Computed values

formula & symmetry & method & remark & result \\
\hline
La3NTe & P63/mmc & r²SCAN+rVV10 & - & calculated band gap 0.00 eV \\
LaPaO4 & R-3m & r²SCAN & - & ρ 8.49 g/cm^3; energy above the convex hull of competing phases -140 meV per atom; E_coh per atom 7.57 eV atom⁻¹ \\
MgHfPd2Cd & C2/m & r²SCAN & - & ρ 9.84 g/cm^3; energy above the convex hull of competing phases 0 meV per atom; E_coh per atom 4.07 eV atom⁻¹; D(EF) 0.27 per eV per atom \\
PaRu2Al & Fm-3m & r²SCAN & - & cell volume per atom 17.2 Å3/atom \\
BaIrGe3 & Cmmm & r²SCAN & - & cell volume per atom 22.8 Å3/atom \\
ScNiRhIn & F-43m & r²SCAN & - & total magnetic moment per atom 0.00 μ_B/atom \\
Pt8Al & Cmmm & r²SCAN & - & elastic shear modulus 70 GPa; Young modulus 192 GPa \\
Zn3WO6(100) surface & C2/c & HSE06, as a correction to r²SCAN+rVV10 & about 0.4 eV more on a face of like energy & IP_HSE06 7.27 eV; electron affinity χ of the lowest-energy surface calculated with HSE06 3.19 eV \\
Ni2PtCu2Al5 & R-3m & r²SCAN & - & ρ 7.49 g/cm^3; energy above the convex hull of competing phases 45 meV per atom; E_coh per atom 4.67 eV atom⁻¹; D(EF) 0.25 per eV per atom \\
LiBa2Ag16 & R3m & r²SCAN & - & ρ 8.50 g/cm^3; energy above the convex hull of competing phases 3 meV per atom; E_coh per atom 2.84 eV atom⁻¹; D(EF) 0.24 per eV per atom \\
Y6MoH6O6 & R-3 & HSE & - & calculated direct band gap 1.32 eV \\
Zr3Ti2Ge3 & P63/mcm & r²SCAN & - & elastic shear modulus 86 GPa; Young modulus 214 GPa \\